Calculated properties

α-quartz germanium(IV) oxide (P3_121), Pd hopping between interstitial positions, path: the lowest for long-range travel along one line, charge +2
functional: HSE06
remark: a rival form or path lies close; not checked against measurements
activation volume for migration (positive when the barrier increases with pressure): 3.7 Å3
slope of migration energy vs. tensile biaxial strain in the (001) plane: 14 meV/%
lowest (signed) strain coefficient of the migration energy among orientations, under uniaxial tension along [100]: -8 meV/%
largest (most positive) strain coefficient of the migration energy among orientations, under uniaxial tension along [100]: 17 meV/%